Computed values

low-density a-InGaZnO4 (ρ = 5.24 g/cm³), Ga atom (bonded to 4 O at 1.82 to 1.86 Å), no defects, quench #3
functional: r2SCAN with semicore states
remark: such values missed their lab check; a learned potential made the glass
⁷¹Ga quadrupole coupling C_Q (eQV_zz/h): -17.3 MHz